Calculated properties

Formula & Space group & Theory & Computed band gap [eV] & observed \\
\hline
monoclinic Cu2SiTe3 & Cc, monoclinic & HSE06 & 0.87 & - \\
cubic B6O13Zn4 & I-43m, cubic & HSE06 & 5.46 & band gap = 5.8 eV \\